Calculated properties

According to HSE06, monoclinic Cl7Tl3V [Cm, #8] has a maximum absolute site-projected moment within V spheres of 0.99 μ_B.
At the r²SCAN level, CsPO3 [P21/c] shows a d_NN(P–O) of 1.49 Å and a d_NN(Cs–O) of 3.08 Å.
At the r²SCAN level, SrAs2O6 [P63/mcm] shows an average net Bader charge per Sr atom of 1.71 e, an average net Bader charge per As atom of 2.87 e and an average net Bader charge per O atom of -1.24 e.
According to r²SCAN, hexagonal Al3FeGe2Ti3 [P-62m, #189] has a 3d-projected electron count per Ti site in the occupied bands of 3.0, a centre of gravity of the occupied Ti 3d states with respect to the Fermi energy of -2.04 eV, a 3d-projected electron count per Fe site in the occupied bands of 7.1, a centre of gravity of the occupied Fe 3d states with respect to the Fermi energy of -2.10 eV, a 3p-projected electron count per Al site in the occupied bands of 2.3 and a centre of gravity of the occupied Al 3p states with respect to the Fermi energy of -4.27 eV.
At the r²SCAN+rVV10 level, La4Sb2AsP [P2/m] (remark: metallic, and in good metals electrons carry most of the heat) shows a Pugh's ductility index (B/G) of 1.69, a v_l of 4.42 km/s, a shear-wave speed c_s of 2.55 km/s, a v_m of 2.83 km/s, a Debye temperature θ_D of 266 K and a κ_L,min of 0.53 W/mK.
According to r²SCAN, LiCuO2 [C2/m] has an electric field gradient V_zz at Li of -0.124 ×10²¹ V/m², an asymmetry parameter η of the Li EFG tensor of 0.20, a magnitude of e²qQ/h at the Li site of 0.120 MHz, a position of the highest-frequency peak in the lithium NQR spectrum of 0.060 MHz, an electric field gradient V_zz at Cu of -14.1 ×10²¹ V/m² and an asymmetry parameter η of the Cu EFG tensor of 0.14.
According to r²SCAN, orthorhombic Al16Ir9La2 [Immm, #71] has a 3p-projected electron count per Al site in the occupied bands of 2.1 and a centre of gravity of the occupied Al 3p states with respect to the Fermi energy of -4.25 eV.
According to r²SCAN+rVV10, Cs3RhBr6 [C2/m] has a hole effective mass along b of 5.6 mₑ, an effective hole mass parallel to a of 8.8 mₑ and an effective mass of holes along c* of 46 mₑ.